First-principles data

Crystal & System & Functional & Bader partial charge of cesium [e] & Hirshfeld magnetic moment of Cs [Bohr magnetons] & Total spin moment M_tot [Bohr magnetons] & Shortest Cs–Se distance d_min [Å] \\
\hline
one Cs atom on free-standing monolayer InSe with one Se vacancy in the upper face & where it lands from below & r²SCAN+rVV10 & 0.88 & 0.00 & 1 & 3.51 \\